Calculated properties

Compound & Symmetry & System & Method & Result \\
\hline
SnGe$_{4}$STe$_{4}$ & #160 & - & rev-vdW-DF2 & volume 27.1 Å³/atom \\
Sn$_{2}$Si$_{3}$Ge$_{5}$ & #119 & - & PBEsol & volume 23.9 Å³/atom \\
CdHgSTe & #160 & - & r2SCAN & volume 30.5 Å³/atom \\
IrPtNi$_{2}$Si$_{4}$ & #6 & - & TPSS & density of states within about 0.2 eV of the Fermi level 0.274 states/eV per atom \\
TaNbAl$_{6}$ & #12 & - & PET-MAD-S 1.6 (machine-learned potential) & volume 15.7 Å³/atom \\
Ge$_{2}$Bi$_{2}$Te$_{5}$ & #160 & under uniaxial strain of -0.5% in the [1$\bar{1}$00] direction & LDA & energy relative to the unstrained cell 0.149 meV/atom; uniaxial stress, positive in tension -0.304 GPa \\
CdBe$_{4}$Se$_{5}$ & #119 & - & SevenNet-0+D3(BJ) (machine-learned potential) & energy of formation -0.71 eV/atom \\
Al$_{3}$PAs$_{2}$ & #119 & - & PBE & static permittivity 11.1 \\